Computed values

According to BLYP, In2Al2N3As (No. 6) ((001) in-plane biaxial strain of -3%) has a DOS near E_F (about ±0.2 eV) of 0.209 states/eV per atom, a ΔE vs. the undeformed cell of 16.08 meV per atom and a mean in-plane normal stress in the tension-positive convention of -5.170 GPa. At the BEEF-vdW level, GaNbO4 (No. 216) (remark: doubtful) shows a directionally averaged hole effective mass (harmonic mean) of 3.821 m0.